DFT results

Calculations on a surface Co atom (bonded to 9 Co, and to Cl of the adsorbate; 0.1 Å above the adsorbate-free surface's top heavy atom; one of 3 alike) beside reacted SiHCl3 (split into Cl2Si (on Co), H (on Co) and Cl (on Co)) on adsorbate-free Co(0001) (surface concentration Γ = 1.19 nm⁻²) with PBEsol ΔSCF on r²SCAN+rVV10 geometries (remark: its lab check passed, but had no case like this; other products may be lower; about the mean of a spin-split line) yield a Co 2p3/2 relative binding energy (substrate line set to zero) of -0.22 eV.